{"formula": "an isolated pair of neutral F and Cl atoms", "case": "lowest electronic state found, head-on collision, by centre-of-mass energy", "xc": "scalar-relativistic LDA", "remark": "not checked against measurements", "internuclear separation at closest approach for E = 1 eV [Å]": 1.228, "internuclear separation at closest approach for E = 3 eV [Å]": 1.182, "internuclear separation at closest approach for E = 10 eV [Å]": 1.079, "internuclear separation at closest approach for E = 30 eV [Å]": 0.934, "internuclear separation at closest approach for E = 100 eV [Å]": 0.745, "internuclear separation at closest approach for E = 300 eV [Å]": 0.560}
{"formula": "pair of neutral Li and V atoms in vacuum", "case": "collision: head-on, energy: CM frame, electronic state: lowest found", "xc": "scalar-relativistic ωB97M-V", "remark": "not checked against measurements", "internuclear separation at closest approach for E = 1 eV [Å]": 1.668, "internuclear separation at closest approach for E = 3 eV [Å]": 1.456, "internuclear separation at closest approach for E = 10 eV [Å]": 1.122, "internuclear separation at closest approach for E = 30 eV [Å]": 0.876, "internuclear separation at closest approach for E = 100 eV [Å]": 0.621, "internuclear separation at closest approach for E = 300 eV [Å]": 0.4174}
{"formula": "pair of neutral B and Mn atoms in vacuum", "case": "collision: head-on, energy: CM frame, electronic state: lowest found", "xc": "scalar-relativistic CCSD(T)", "remark": "not checked against measurements; less sure, as one determinant describes the pair poorly", "internuclear separation at closest approach for E = 1 eV [Å]": 1.458, "internuclear separation at closest approach for E = 30 eV [Å]": 0.906}
{"formula": "an isolated pair of neutral B and Al atoms", "case": "lowest electronic state found, head-on collision, by centre-of-mass energy", "xc": "scalar-relativistic CCSD(T)", "remark": "not checked against measurements", "internuclear separation at closest approach for E = 1000 eV [Å]": 0.259, "internuclear separation at closest approach for E = 3000 eV [Å]": 0.1388}
{"formula": "an isolated pair of neutral Al and Zr atoms", "case": "lowest electronic state found, head-on collision, by centre-of-mass energy", "xc": "scalar-relativistic LDA", "remark": "not checked against measurements", "internuclear separation at closest approach for E = 1 eV [Å]": 1.851, "internuclear separation at closest approach for E = 3 eV [Å]": 1.738, "internuclear separation at closest approach for E = 10 eV [Å]": 1.531, "internuclear separation at closest approach for E = 30 eV [Å]": 1.290, "internuclear separation at closest approach for E = 100 eV [Å]": 1.008, "internuclear separation at closest approach for E = 300 eV [Å]": 0.734}
{"formula": "pair of neutral Cr and Co atoms in vacuum", "case": "collision: head-on, energy: CM frame, electronic state: lowest found", "xc": "scalar-relativistic ωB97M-V", "remark": "not checked against measurements", "internuclear separation at closest approach for E = 1000 eV [Å]": 0.512, "internuclear separation at closest approach for E = 3000 eV [Å]": 0.3547}
{"formula": "pair of neutral Fe and Ga atoms in vacuum", "case": "collision: head-on, energy: CM frame, electronic state: lowest found", "xc": "scalar-relativistic ωB97M-V", "remark": "not checked against measurements", "internuclear separation at closest approach for E = 1000 eV [Å]": 0.535, "internuclear separation at closest approach for E = 3000 eV [Å]": 0.3808}
{"formula": "pair of neutral Ca and Mn atoms in vacuum", "case": "collision: head-on, energy: CM frame, electronic state: lowest found", "xc": "scalar-relativistic Hartree-Fock", "remark": "not checked against measurements", "internuclear separation at closest approach for E = 1 eV [Å]": 2.783, "internuclear separation at closest approach for E = 3 eV [Å]": 2.274, "internuclear separation at closest approach for E = 10 eV [Å]": 1.680, "internuclear separation at closest approach for E = 30 eV [Å]": 1.260, "internuclear separation at closest approach for E = 100 eV [Å]": 0.931, "internuclear separation at closest approach for E = 300 eV [Å]": 0.699}
{"formula": "an isolated pair of neutral Ne and Ir atoms", "case": "lowest electronic state found, head-on collision, by centre-of-mass energy", "xc": "scalar-relativistic r2SCAN", "remark": "not checked against measurements; lacks spin-orbit coupling, which matters here", "internuclear separation at closest approach for E = 1 eV [Å]": 2.019, "internuclear separation at closest approach for E = 3 eV [Å]": 1.742, "internuclear separation at closest approach for E = 10 eV [Å]": 1.454, "internuclear separation at closest approach for E = 30 eV [Å]": 1.218, "internuclear separation at closest approach for E = 100 eV [Å]": 0.962}
{"formula": "pair of neutral Al and In atoms in vacuum", "case": "collision: head-on, energy: CM frame, electronic state: lowest found", "xc": "scalar-relativistic r2SCAN", "remark": "not checked against measurements", "internuclear separation at closest approach for E = 1 eV [Å]": 1.964, "internuclear separation at closest approach for E = 3 eV [Å]": 1.826, "internuclear separation at closest approach for E = 10 eV [Å]": 1.578, "internuclear separation at closest approach for E = 30 eV [Å]": 1.299, "internuclear separation at closest approach for E = 100 eV [Å]": 1.014, "internuclear separation at closest approach for E = 300 eV [Å]": 0.780}
{"formula": "pair of neutral Fe and In atoms in vacuum", "case": "collision: head-on, energy: CM frame, electronic state: lowest found", "xc": "scalar-relativistic LDA", "remark": "not checked against measurements", "internuclear separation at closest approach for E = 1000 eV [Å]": 0.609, "internuclear separation at closest approach for E = 3000 eV [Å]": 0.4356}
{"formula": "an isolated pair of neutral Ni and Nb atoms", "case": "lowest electronic state found, head-on collision, by centre-of-mass energy", "xc": "scalar-relativistic CCSD(T)", "remark": "not checked against measurements; less sure, as one determinant describes the pair poorly", "internuclear separation at closest approach for E = 100 eV [Å]": 1.009, "internuclear separation at closest approach for E = 300 eV [Å]": 0.801}
{"formula": "pair of neutral Rh and Pb atoms in vacuum", "case": "collision: head-on, energy: CM frame, electronic state: lowest found", "xc": "scalar-relativistic LDA", "remark": "not checked against measurements; lacks spin-orbit coupling, which matters here", "internuclear separation at closest approach for E = 1 eV [Å]": 1.879, "internuclear separation at closest approach for E = 3 eV [Å]": 1.823, "internuclear separation at closest approach for E = 10 eV [Å]": 1.693, "internuclear separation at closest approach for E = 30 eV [Å]": 1.508, "internuclear separation at closest approach for E = 100 eV [Å]": 1.253, "internuclear separation at closest approach for E = 300 eV [Å]": 1.002}
{"formula": "an isolated pair of neutral Ca and Sc atoms", "case": "lowest electronic state found, head-on collision, by centre-of-mass energy", "xc": "scalar-relativistic LDA", "remark": "not checked against measurements", "internuclear separation at closest approach for E = 1000 eV [Å]": 0.4789, "internuclear separation at closest approach for E = 3000 eV [Å]": 0.316}
{"formula": "pair of neutral Ni and Se atoms in vacuum", "case": "collision: head-on, energy: CM frame, electronic state: lowest found", "xc": "scalar-relativistic PBE0", "remark": "not checked against measurements", "internuclear separation at closest approach for E = 1000 eV [Å]": 0.568, "internuclear separation at closest approach for E = 3000 eV [Å]": 0.3958}
{"formula": "pair of neutral Si and Rh atoms in vacuum", "case": "collision: head-on, energy: CM frame, electronic state: lowest found", "xc": "scalar-relativistic PBE0", "remark": "not checked against measurements", "internuclear separation at closest approach for E = 1 eV [Å]": 1.584, "internuclear separation at closest approach for E = 3 eV [Å]": 1.527, "internuclear separation at closest approach for E = 10 eV [Å]": 1.399, "internuclear separation at closest approach for E = 30 eV [Å]": 1.222, "internuclear separation at closest approach for E = 100 eV [Å]": 0.993, "internuclear separation at closest approach for E = 300 eV [Å]": 0.764}
{"formula": "an isolated pair of neutral Y and Nb atoms", "case": "lowest electronic state found, head-on collision, by centre-of-mass energy", "xc": "scalar-relativistic MP2", "remark": "not checked against measurements", "internuclear separation at closest approach for E = 30 eV [Å]": 1.399, "internuclear separation at closest approach for E = 100 eV [Å]": 1.147, "internuclear separation at closest approach for E = 300 eV [Å]": 0.908, "internuclear separation at closest approach for E = 1000 eV [Å]": 0.652, "internuclear separation at closest approach for E = 3000 eV [Å]": 0.4662}
{"formula": "pair of neutral Br and Zr atoms in vacuum", "case": "collision: head-on, energy: CM frame, electronic state: lowest found", "xc": "scalar-relativistic CCSD(T)", "remark": "not checked against measurements; less sure, as one determinant describes the pair poorly", "internuclear separation at closest approach for E = 1 eV [Å]": 1.872, "internuclear separation at closest approach for E = 3 eV [Å]": 1.805}
{"formula": "pair of neutral Te and W atoms in vacuum", "case": "collision: head-on, energy: CM frame, electronic state: lowest found", "xc": "scalar-relativistic MP2", "remark": "not checked against measurements; lacks spin-orbit coupling, which matters here", "internuclear separation at closest approach for E = 10 eV [Å]": 1.732, "internuclear separation at closest approach for E = 30 eV [Å]": 1.537, "internuclear separation at closest approach for E = 100 eV [Å]": 1.255}
{"formula": "pair of neutral Tc and Pb atoms in vacuum", "case": "collision: head-on, energy: CM frame, electronic state: lowest found", "xc": "scalar-relativistic LDA", "remark": "not checked against measurements", "internuclear separation at closest approach for E = 300 eV [Å]": 0.992, "internuclear separation at closest approach for E = 1000 eV [Å]": 0.746, "internuclear separation at closest approach for E = 3000 eV [Å]": 0.547}
{"formula": "pair of neutral N and Tl atoms in vacuum", "case": "collision: head-on, energy: CM frame, electronic state: lowest found", "xc": "scalar-relativistic Hartree-Fock", "remark": "not checked against measurements; lacks spin-orbit coupling, which matters here", "internuclear separation at closest approach for E = 1 eV [Å]": 1.921, "internuclear separation at closest approach for E = 3 eV [Å]": 1.722, "internuclear separation at closest approach for E = 10 eV [Å]": 1.454, "internuclear separation at closest approach for E = 30 eV [Å]": 1.186, "internuclear separation at closest approach for E = 100 eV [Å]": 0.918}
{"formula": "an isolated pair of neutral Ni and Ge atoms", "case": "lowest electronic state found, head-on collision, by centre-of-mass energy", "xc": "scalar-relativistic LDA", "remark": "not checked against measurements", "internuclear separation at closest approach for E = 1000 eV [Å]": 0.553, "internuclear separation at closest approach for E = 3000 eV [Å]": 0.3888}
{"formula": "an isolated pair of neutral Zr and Re atoms", "case": "lowest electronic state found, head-on collision, by centre-of-mass energy", "xc": "scalar-relativistic LDA", "remark": "not checked against measurements", "internuclear separation at closest approach for E = 300 eV [Å]": 0.935, "internuclear separation at closest approach for E = 1000 eV [Å]": 0.705, "internuclear separation at closest approach for E = 3000 eV [Å]": 0.519}
{"formula": "pair of neutral B and F atoms in vacuum", "case": "collision: head-on, energy: CM frame, electronic state: lowest found", "xc": "scalar-relativistic CCSD(T)", "remark": "not checked against measurements", "internuclear separation at closest approach for E = 1 eV [Å]": 0.899, "internuclear separation at closest approach for E = 3 eV [Å]": 0.874, "internuclear separation at closest approach for E = 10 eV [Å]": 0.811, "internuclear separation at closest approach for E = 30 eV [Å]": 0.706, "internuclear separation at closest approach for E = 100 eV [Å]": 0.549, "internuclear separation at closest approach for E = 300 eV [Å]": 0.3761}
{"formula": "an isolated pair of neutral Ca atoms", "case": "lowest electronic state found, head-on collision, by centre-of-mass energy", "xc": "scalar-relativistic Hartree-Fock", "remark": "not checked against measurements", "internuclear separation at closest approach for E = 1000 eV [Å]": 0.4795, "internuclear separation at closest approach for E = 3000 eV [Å]": 0.3127}
{"formula": "pair of neutral B and Y atoms in vacuum", "case": "collision: head-on, energy: CM frame, electronic state: lowest found", "xc": "scalar-relativistic MP2", "remark": "not checked against measurements", "internuclear separation at closest approach for E = 1 eV [Å]": 1.609, "internuclear separation at closest approach for E = 3 eV [Å]": 1.487, "internuclear separation at closest approach for E = 10 eV [Å]": 1.269, "internuclear separation at closest approach for E = 30 eV [Å]": 1.046, "internuclear separation at closest approach for E = 100 eV [Å]": 0.803, "internuclear separation at closest approach for E = 300 eV [Å]": 0.576}
{"formula": "pair of neutral K and Zn atoms in vacuum", "case": "collision: head-on, energy: CM frame, electronic state: lowest found", "xc": "scalar-relativistic MP2", "remark": "not checked against measurements", "internuclear separation at closest approach for E = 1000 eV [Å]": 0.514, "internuclear separation at closest approach for E = 3000 eV [Å]": 0.3428}
{"formula": "pair of neutral Fe and W atoms in vacuum", "case": "collision: head-on, energy: CM frame, electronic state: lowest found", "xc": "scalar-relativistic Hartree-Fock", "remark": "not checked against measurements; lacks spin-orbit coupling, which matters here", "internuclear separation at closest approach for E = 10 eV [Å]": 1.644, "internuclear separation at closest approach for E = 30 eV [Å]": 1.325, "internuclear separation at closest approach for E = 100 eV [Å]": 1.057}
{"formula": "pair of neutral C and Tc atoms in vacuum", "case": "collision: head-on, energy: CM frame, electronic state: lowest found", "xc": "scalar-relativistic ωB97M-V", "remark": "not checked against measurements", "internuclear separation at closest approach for E = 1000 eV [Å]": 0.4014, "internuclear separation at closest approach for E = 3000 eV [Å]": 0.2582}
{"formula": "pair of neutral He and Mn atoms in vacuum", "case": "collision: head-on, energy: CM frame, electronic state: lowest found", "xc": "scalar-relativistic MP2", "remark": "not checked against measurements", "internuclear separation at closest approach for E = 1 eV [Å]": 1.894, "internuclear separation at closest approach for E = 3 eV [Å]": 1.430, "internuclear separation at closest approach for E = 10 eV [Å]": 1.065, "internuclear separation at closest approach for E = 30 eV [Å]": 0.796, "internuclear separation at closest approach for E = 100 eV [Å]": 0.540, "internuclear separation at closest approach for E = 300 eV [Å]": 0.3652}
{"formula": "an isolated pair of neutral Ti and Tl atoms", "case": "lowest electronic state found, head-on collision, by centre-of-mass energy", "xc": "scalar-relativistic PBE0", "remark": "not checked against measurements; lacks spin-orbit coupling, which matters here", "internuclear separation at closest approach for E = 1 eV [Å]": 2.131, "internuclear separation at closest approach for E = 3 eV [Å]": 1.984, "internuclear separation at closest approach for E = 10 eV [Å]": 1.736, "internuclear separation at closest approach for E = 30 eV [Å]": 1.452, "internuclear separation at closest approach for E = 100 eV [Å]": 1.143}
{"formula": "pair of neutral P and Ru atoms in vacuum", "case": "collision: head-on, energy: CM frame, electronic state: lowest found", "xc": "scalar-relativistic PBE0", "remark": "not checked against measurements", "internuclear separation at closest approach for E = 1000 eV [Å]": 0.534, "internuclear separation at closest approach for E = 3000 eV [Å]": 0.364}